Calculations on the zinc iron aluminum telluride ZnFeAl2Te6 in No. 1 with r²SCAN+rVV10 yield a net magnetization of 0.00 μ_B/atom.